Calculated properties

| compound | symmetry | system | method | formation energy from the elements [eV/atom] | observed |
|---|---|---|---|---|---|
| stishovite (silica) | - | no spin | r²SCAN | -2.88 | SiO2 (stishovite, P42/mnm): formation enthalpy = -874.4 kJ/mol, or -3.0207 eV/atom (298 K) |
| rhombohedral TiMoC2 | R-3m, No. 166 | - | r²SCAN | -0.52 | - |
| LuHfHO3 | P-1 | - | r²SCAN | -3.10 | - |
| tetragonal TaMoO4 | I41md, No. 109 | - | r²SCAN | -2.54 | - |